DFT results

At the HSE03 level, AlGaInScO<sub>6</sub> [R3, No. 146] shows a calculated maximum gap around the Fermi energy of 4.532 eV and a calculated occupied-unoccupied gap of 4.532 eV.

According to HSE06@PBE, a N substitutional on O (4-fold site) in SnSiO<sub>4</sub> [P-42<sub>1</sub>m, No. 113] (6.25% N substitution) has a calculated maximum gap around the Fermi energy of 1.785 eV, a calculated occupied-unoccupied gap of 1.760 eV, a total spin magnetic moment of the cell of 1 μB and a maximum site-projected spin moment of 0.255 μB.

At the r²SCAN level, Si substituting for Al (site 1 of 2) in ScAlN2 [Cm] (1 in 9) shows a calculated maximum gap around the Fermi energy of 2.283 eV and a calculated occupied-unoccupied gap of 0.000 eV.

In the lab, undoped TiBaO3 (tetragonal, P4mm) shows a band gap of 3.3 eV. According to LDA, a neutral Ti self-interstitial in hexagonal TiBaO<sub>3</sub> (30-atom supercell) (remark: doubtful: the moment doesn't fit the electron count, so bands are partly filled on this k-mesh) has a calculated maximum gap around the Fermi energy of 1.423 eV and a calculated occupied-unoccupied gap of 0.000 eV.

According to HSE06@PBE, Hg3S2Te [C2] has a calculated maximum gap around the Fermi energy of 1.107 eV and a calculated occupied-unoccupied gap of 1.107 eV.

According to HSE06, a neutral vacancy on the Te sublattice (next to 6 Ge) in trigonal Ge<sub>2</sub>Bi<sub>2</sub>Te<sub>5</sub> (36-atom supercell) has a calculated maximum gap around the Fermi energy of 0.426 eV and a calculated occupied-unoccupied gap of 0.141 eV.

At the PBE0 level, Be3ZnTe4 [R3m] shows a calculated maximum gap around the Fermi energy of 3.085 eV and a calculated occupied-unoccupied gap of 3.085 eV.